Calculations on an O atom (bonded to 3 Ga; 3.08 Å from the defect) at an O vacancy (charge 0; the missing O was bonded to 3 Ga; nearest metals Ga at 1.3 Å, Ga at 1.7 Å, Ga at 3.0 Å, Ga at 3.2 Å and Ga at 3.3 Å) in Ga<sub>2</sub>O<sub>3</sub> in the amorphous state with r2SCAN meta-GGA (remark: not checked against measurements; a learned potential made the glass; includes a lasting rearrangement of the glass; with the core hole its sign may differ) yield an initial-state O 1s binding-energy shift (relative to its element's mean in the defect-free film) of 0.52 eV and an initial-state O 1s binding-energy shift (relative to the same atom without the defect) of 0.31 eV. Calculations on the gas-phase reaction Si(NHEt)(OMe)3 → SiH(OMe)3 + HN=CHMe with transition-state theory on ωB97M(2)//PBE0-D3(BJ) (remark: not checked against measurements) yield a log10 of the high-pressure rate constant in s⁻¹ (200 °C) of -22.8, a log10 of the high-pressure rate constant in s⁻¹ (300 °C) of -16.5 and a log10 of the high-pressure rate constant in s⁻¹ (400 °C) of -12.1. With RPBE//r2SCAN+rVV10, we obtain for the etch step (*Si)GeHF2 + HCl(g) → *SiH + GeHClF2(g) (HCl breaking the last Ge-Si back bond) on Si(111), with one H on each top Si atom (1.15 nm² cell) (remark: not checked against measurements) an adsorption energy before reaction (negative if bound) of -0.03 eV, a reaction energy (from the separated reactants to the separated products) of -0.36 eV, a reaction energy (from the separated reactants to the adsorbed products, before desorption) of -0.22 eV and a desorption energy of the gaseous product of -0.15 eV. Calculations on an ordered monolayer of the alkyne C10H18 (R-C≡CH → RCC* + ½ H2, R = octyl) on bare Cu(111) substrate (2-molecule cell, 5.21 molecules/nm²) with BEEF-vdW on rev-vdW-DF2 geometries (remark: not checked against measurements) yield a reaction energy per molecule (from the uncoated surface and the gas, negative if favourable) of -0.64 eV and a work function of the uncoated surface of 4.99 eV. With r2SCAN meta-GGA, we obtain for a vacancy of O next to a vacancy of O in alpha-quartz SiO2 (P3221) (charge 0) (remark: the vacancy's electrons may be shared out unevenly) a Bader charge of O (one atom 2.8 Å from the defect's centre) of -1.62 e, a Bader charge of Si (one atom 2.9 Å from the defect's centre) of 2.42 e, a Bader charge of O (one atom 3.1 Å from the defect's centre) of -1.62 e, a Bader charge of O (one atom 3.2 Å from the defect's centre) of -1.62 e, a Bader charge of O (one atom 3.3 Å from the defect's centre) of -1.62 e and a Bader charge of O (one atom 3.4 Å from the defect's centre) of -1.62 e. With RPBE ΔSCF on r2SCAN+rVV10 geometries, we obtain for a surface Ir atom (bonded to 9 Ir, and to 2 Si of the adsorbate; 0.1 Å above the adsorbate-free surface's top heavy atom) beside reacted Si2H6 (split into H2Si2 (on Ir) and 4 × H (on Ir)) on adsorbate-free Ir(111) (surface coverage 0.98 nm⁻²) (remark: its lab check passed, but had no case like this; other products may be lower) a core-level Ir 4f7/2 binding energy (from the Fermi level, calibrated to one measured line) of 60.65 eV and a core-level Ir 4f7/2 binding-energy shift (relative to the substrate's own line) of -0.16 eV. With HSE06 on r2SCAN+rVV10 geometries, we obtain for the polar Pca2₁ phase of HfO<sub>2</sub> with 12.5 cat.% Y and compensating vacancies on 3.12% of O sites (fully relaxed at zero stress, one Hf<sub>28</sub>Y<sub>4</sub>O<sub>62</sub> special quasirandom structure, uniform switching path that exchanges the polar and spacer layers) (remark: not checked against measurements) a switching barrier of 45.9 meV per formula unit. With r2SCAN on r2SCAN+rVV10 geometries, we obtain for an N atom (bonded to 2 C and Si, and to Ti of the surface) of intact adsorbed SiMe3(NMe2) on bare C54-TiSi2(001) (coverage 0.64 per nm²) (remark: the thin slab distorts; the surface is metastable, as it has a lower form; a bond of the surface opens) a Bader charge of N (ground state) of -1.47 e, a Bader charge of N (with the core hole, counting its charge) of -1.31 e and an adsorbate's gain of Bader electrons with the core hole (which overstates the charge transfer) of 0.28. With r2SCAN meta-GGA, we obtain for N on O's site in monoclinic HfO2 (P21/c) (on the O site with 3 Hf neighbours at a mean 2.08 Å, net spin 1 μB at charge 0 and 0 μB at charge -1, in a metastable form at charge -1) (remark: one charge is never the lowest (negative U); such barriers missed their lab check, and real ones can be far lower) a classical capture barrier from the configuration-coordinate curves (electron capture at charge 0) of 1.06 eV and a Marcus capture barrier (electron capture at charge 0) of 1.04 eV. With ωB97X-D3(BJ) (ωB97X-V for some structures), we obtain for the gas-phase ligand exchange Ru(C2H5)Cp(CO)2 + AlH3 → RuH(C2H5)(CO)2 + AlH2Cp a reaction entropy at 298 K and 1 bar of 46.2 J/(mol K) and a zero-point contribution to the reaction enthalpy of -0.1 kJ/mol. Calculations on CHCHCHCHC adsorbed on Al/Ir-terminated IrAl(110) with rev-vdW-DF2 yield a net Bader charge on the adsorbate of -1.44 e, a work function change on adsorption (one adsorbate per 1.02 nm²) of -0.57 eV and a highest harmonic wavenumber of the adsorbate of 3013 cm-1. Calculations on a Si dangling bond (backed by two Si and one Ge, a centre of the Pb family) near the interface of SiO<sub>2</sub>/Si<sub>0.75</sub>Ge<sub>0.25</sub>(001) interface with the Si<sub>0.75</sub>Ge<sub>0.25</sub> strained to Si (0.9 Å into the Si0.75Ge0.25 from interface 1, total charge 0, reaction: Si-Cl + H2O → Si-OH + HCl) with RPBE (remark: one path at one site in one model; not checked against measurements) yield a forward barrier of 0.63 eV, a reverse barrier of 0.12 eV and a reaction energy (final less initial state) of 0.51 eV. With HSE06 ΔSCF on r2SCAN+rVV10 geometries, we obtain for a surface Al atom (bonded to 3 O, and to F of the adsorbate; 0.6 Å above the adsorbate-free surface's top heavy atom) beside intact adsorbed MoF6 on clean α-Al<sub>2</sub>O<sub>3</sub>(0001) surface (surface coverage 0.73 nm⁻²) (remark: its lab check passed, but had no case like this; partly dissociated, with a bond stretched by over 18%; its calibration, in a metal, may not carry over; at best metastable, as a reacted form is lower; a bond of the surface opens) a core-level Al 2p3/2 binding energy (from the vacuum level of the adsorbate-free surface, calibrated to one measured line) of 79.50 eV. Calculations on the gas-phase dissociation MoF2Cl⁻ → MoFCl + F⁻ with ωB97M-V//ωB97X-D3(BJ) (remark: not checked against measurements) yield a dissociation energy at 0 K of 3.69 eV. Calculations on the reaction Sb (adatom) + Ge (top layer) → Sb (top layer) + Ge (adatom) (an adatom's exchange into the top layer) on clean Si(001)-(2×1) surface with Ge as the topmost atomic layer (surface cell area 2.36 nm²) with transition-state theory on rev-vdW-DF2//r2SCAN+rVV10 (remark: not checked against measurements) yield a log10 of the rate constant of crossing the barrier in s⁻¹ (400 °C) of 7.8, a log10 of the rate constant of crossing the barrier in s⁻¹ (600 °C) of 9.0, a log10 of the rate constant of crossing the barrier in s⁻¹ (800 °C) of 9.7 and a log10 of the rate constant of crossing the barrier in s⁻¹ (1000 °C) of 10.2. With PBEsol + Boltzmann transport with a constant mean free path, we obtain for HfCo2Si2 (I4/mmm) (r2SCAN structure) (remark: the same calculation in r2SCAN missed its lab check; a component's sign depends on the scattering that is assumed) an ordinary weak-field Hall coefficient at 295 K (negative if electron-like) (field along a) of 0.508 ×10⁻¹⁰ m³/C, an ordinary weak-field Hall coefficient at 295 K (negative if electron-like) (field along c) of -0.555 ×10⁻¹⁰ m³/C and an ordinary weak-field Hall coefficient at 295 K (negative if electron-like) (averaged over directions) of 0.154 ×10⁻¹⁰ m³/C. With PBE0-D3(BJ)//ωB97X-D3(BJ), we obtain for the gas-phase DI channel e⁻ + BFCl → 2e⁻ + BCl⁺ + F (remark: not checked against measurements) a thermochemical threshold energy at 0 K of 15.29 eV. With HSE06 ΔSCF on r2SCAN geometries, we obtain for an In atom (neighbours O at 2.01, 2.11, 2.15, 2.19 and 2.37 Å; nearest metal Ga at 3.00 Å; 2.38 Å from the defect) at an O vacancy (charge +2; the missing O was bonded to 1 In, 1 Ga and 2 Zn; nearest metals Ga at 2.2 Å, In at 2.4 Å, Zn at 2.7 Å, Zn at 2.9 Å and Ga at 3.3 Å) in amorphous InGaZnO4 (cooled at 270 K/ps) (remark: not checked against measurements; a learned potential made the glass; without the cell's charged background, about 0.2 eV higher per unit of positive charge) a core-level In 3d binding-energy shift (relative to its element's mean in the defect-free film) of 0.88 eV. With CCSD(T)//ωB97X-D3(BJ), we obtain for the gas-phase electron-impact dissociative ionization e + TiCl(NH<sub>2</sub>)<sub>3</sub> → TiCl(NH<sub>2</sub>)<sub>2</sub>⁺ + NH<sub>2</sub> + 2e (remark: not checked against measurements; some of this molecule's thresholds have a large triples correction) a thermochemical threshold energy at 0 K of 10.91 eV. With ωB97M-V//r2SCAN+rVV10, we obtain for the reaction C2H2(g) → C2H2* (addition to dangling bonds; one C atom bonds to each site) at two neighbouring top atoms (bare C and bare C) on otherwise H-covered diamond(111) (0.88 nm² cell) (remark: r2SCAN+rVV10 missed its lab check on barriers; a spin crossing wasn't calculated; its electronic state is in doubt) an activation barrier (from the adsorbed state) of 0.11 eV, a reverse barrier of 4.66 eV and an overall barrier (largest rise from any state to a later one) of 0.11 eV. With HSE06 hybrid DFT, we obtain for substitutional N at the O site in a-InGaZnO with In:Ga:Zn = 2:1:2 (O site with d(O–Zn) = 1.98 Å and d(O–In) = 2.08, 2.09 Å in the defect-free cell, ε<sub>F</sub> at CBM, μ = ½E(N<sub>2</sub>) and ½E(O<sub>2</sub>)) (remark: a learned potential made the glass; not checked against measurements, and a related check on crystals missed; one site in one model) a formation energy (charge +1) of 5.39 eV and a formation energy (charge -1) of 3.97 eV. With DD-PBE0, we obtain for oxygen vacancy in amorphous indium–gallium–zinc oxide (In:Ga:Zn atomic ratio 3:1:2) (remark: a learned potential made the glass; may be too deep; leaves out levels buried in the valence band; some of its traps are shallow in r2SCAN, and may ionise in a larger cell) a standard deviation over sites of the filled Kohn-Sham defect level (charge 0) of 0.42 eV. With r2SCAN+rVV10//rev-vdW-DF2, we obtain for CH<sub>3</sub>I* → CH<sub>3</sub>* + I* on Ni(111) (remark: the same calculation in rev-vdW-DF2 missed its lab check) an activation barrier from the adsorbed reactant of 0.34 eV and an energy of the transition state relative to the gas-phase reactant of -0.70 eV. With ωB97M-V/SMD//B3LYP-D4, we obtain for the aqueous oxidation of the Si-B bond of Si(OH)3-BH3⁻ (a cluster model of boron-doped silicon) by H2O2 (3 further explicit waters, etchant at 1 mol/L, one-step oxidation) (remark: this method missed its lab check; the change with temperature is unreliable; B3LYP-D4 and ωB97M-V disagree, so the saddle may be misplaced; probably too high, as this functional overestimates saddles with a long O-O bond) a Gibbs energy barrier at 80 °C (largest rise from the reactants or any minimum reached first) of 154.0 kJ/mol and a log10 of the Eyring rate per bond in s⁻¹ (80 °C, 1 mol/L of etchant) of -9.9. Calculations on the reaction Y(hfac)3* → Y vacancy + Y(hfac)3(g) at a top Y atom (originally bonded to 8 F) on (010) facet of YF<sub>3</sub> (surface unit cell of 1.66 nm²) with rev-vdW-DF2//r2SCAN+rVV10 (remark: not checked against measurements; a state may be metastable; crowded by its periodic images) yield a desorption energy of the etch product of 2.58 eV. With DFT (PBEsol), we obtain for Si-doped wurtzite GaN with Si on 18.8% of cation sites and charge-compensating vacancies on 6.25% of cation sites (zero external stress, single Ga<sub>36</sub>Si<sub>9</sub>N<sub>48</sub> SQS cell, concerted ferroelectric switching via layered hexagonal geometry) (remark: the same calculation in r2SCAN+rVV10 missed its lab check; real films switch at far lower fields) an intrinsic coercive field from the path's steepest slope (forward) of 39.7 MV/cm and an intrinsic coercive field from the path's steepest slope (backward) of 41.3 MV/cm. With B2GP-PLYP-D3(BJ)//ωB97X-D3(BJ), we obtain for the gas-phase dissociative ionization e⁻ + Hf(OMe)4(NCMe) → Hf(OMe)4⁺ + MeCN + 2 e⁻ (NCMe: acetonitrile) (remark: not checked against measurements) a thermochemical threshold energy at 0 K of 9.50 eV. Calculations on Zn replacing Al (ZnAl) in ScAl<sub>3</sub> (No. 221) with RPBE (remark: not checked against measurements) yield a formation energy relative to that of Zn's most stable site (extreme Al-rich limit, where a native defect costs no energy) of 0.00 eV, a formation energy relative to that of Zn's most stable site (extreme Sc-rich limit, where a native defect costs no energy) of 0.00 eV and a formation energy relative to that of Zn's most stable site (chemical potentials midway between their two extremes) of 0.00 eV. Calculations on Re_Mo in free-standing monolayer MoSi<sub>2</sub>N<sub>4</sub> with HSE06 hybrid DFT yield a most stable charge with Fermi level in mid gap of 1 e, a highest stable charge of 1 e and a lowest stable charge of 0.00 e. With r2SCAN meta-GGA, we obtain for an O atom (neighbours In at 2.13 Å (which has 5 O), In at 2.15 Å (6 O), In at 2.51 Å (6 O), In at 2.54 Å (6 O); 1.97 Å from the defect) at an O vacancy (charge +2; the missing O was bonded to 4 In; nearest metals In at 2.0 Å, In at 2.4 Å, In at 2.5 Å, In at 2.7 Å and In at 3.2 Å) in amorphous In2O3 (remark: such values missed their lab check; a learned potential made the glass; includes a lasting rearrangement of the glass) a quadrupole coupling C_Q of ¹⁷O of -1.47 MHz and a field-gradient asymmetry η of 0.89. Calculations on H interstitial in amorphous In-Ga-Zn-O (In:Ga:Zn = 1:1:2) (averaged across sites) with HSE06 hybrid DFT (remark: a learned potential made the glass; not checked against measurements; the RPA puts such levels lower in energy; some of its traps are shallow in r2SCAN, and may ionise in a larger cell) yield a transition level below conduction band (+1/-1) of -0.64 eV and a transition level below conduction band (+1/-1, after any downhill hop at each charge) of -0.67 eV. With DFT-LDA, we obtain for monoclinic (P21/c) HfO2 with Gd on 6.25% of the cation sites and compensating vacancies on 1.56% of the O sites (clamped to the polar phase's (001) plane at +2% biaxial strain, in its own lowest orientation, one quasi-random Hf30Gd2O63 cell) (remark: not checked against measurements) a mean static permittivity (at fixed strain) of 17.2, a static permittivity normal to the film (at fixed strain, with its long axis in the film's plane and its twofold axis in the film's plane) of 19.5, a mean optical permittivity of 4.89, a lowest principal static permittivity (at fixed strain) of 14.7, a middle principal static permittivity (at fixed strain) of 17.3 and a highest principal static permittivity (at fixed strain) of 19.5.